Q: What does r2SCAN+rVV10 give for a surface Al atom (bonded to 3 O, and to Cl of the adsorbate; 0.3 Å below the adsorbate-free surface's top heavy atom) beside intact adsorbed SiH2Cl2 on bare amorphous Al2O3 (coverage 0.90 per nm²) (remark: one small patch, and a learned potential made the glass; at best metastable, as a reacted form is lower)?
A: The smallest bonded Al–O distance is 1.68 Å, the largest bond length d(Al–O) is 1.79 Å and the Al–Cl bond length to the adsorbate is 2.48 Å.